PBE0@PBE predicts that Rb₄PtPdF₁₂ (R3̄m, rhombohedral) (cell parameters taken from Cs₄PtPdF₁₂) has a theoretical band gap Eg of 4.55 eV.
rev-vdW-DF2 gives ordered Sn₀.₅Ge₀.₅O (Pmn2₁, orthorhombic) a calculated density of 5.110 g/cm³, an average distance from each atom to its closest neighbor of 2.020 Å, a lattice parameter along the a axis of 3.237 Å, a unit cell dimension b of 9.866 Å, a c of 4.546 Å and an average of the 3 shortest interatomic distances from the O site of 2.057 Å.
PBE predicts that ordered InP₀.₅As₀.₅ (P3m1, trigonal) has an E_form of -0.22 eV per atom.
PBEsol gives LiAgGeS₃ (P2₁, monoclinic) (remark: doubtful: it includes the strain energy of another functional's geometry) an E_form of -0.57 eV per atom.
B3PW91 predicts that zinc-blende HgSe (F-43m) (-1.2% biaxial strain in the (001) plane) has a theoretical band gap Eg of 0.00 eV. In experiments on unstrained HgSe (F-43m), the band gap is 0.0 eV (zero-gap material).
PBEsol predicts that InAuO (P4/mmm, tetragonal) has an E_form of 0.01 eV per atom.
PBE predicts that LaBiFe₂O₆ (R3, rhombohedral) has a lattice parameter along the a axis of 5.618 Å, a c of 13.79 Å, a calculated density of 7.344 g/cm³, an average distance from each atom to its closest neighbor of 2.047 Å, a shortest O–neighbor distance in the first coordination shell of 1.940 Å and a maximum distance from O to its first-shell neighbors of 2.154 Å.
PET-MAD-S 1.6 (machine-learned potential) gives Sr₂PtPd₃As₄ (Cm, monoclinic) (-2.4% isotropic strain within the (001) plane) an average volume per atom of 19.8 Å3/atom.
PBEsol predicts that ordered ScSbSe₀.₅Te₂.₅ (Pm, monoclinic) has a theoretical band gap Eg of 0.80 eV.
HSE06 predicts that zinc-blende ZnSe has a theoretical smallest direct gap of 2.488 eV. Measurements on it find a band gap of 2.82 eV.
r2SCAN gives SrBeO₂ (Cmcm, orthorhombic) an average volume per atom of 11.1 Å3/atom.
PET-MAD-S 1.6+D3(BJ) (machine-learned potential) predicts that Ga₅Al₂P₂As₅ (R3m, rhombohedral) (remark: without LO-TO splitting) has a highest-frequency Γ mode without LO–TO splitting of 413 cm-1.